PBEsol on rescaled r²SCAN geometries gives a pair of substitutional Ti and Cl atoms on the Cu sublattice of Cu (Fm-3m) (108-site supercell) (remark: not checked against measurements; only an order of magnitude, with no vibrational entropy) a common logarithm of the equilibrium pair formation constant at 100 °C (pairs over the product of unbound solutes, each normalised per host atom, at infinite dilution) of 4.4 and a common logarithm of the equilibrium pair formation constant at 400 °C (pairs over the product of unbound solutes, each normalised per host atom, at infinite dilution) of 2.9.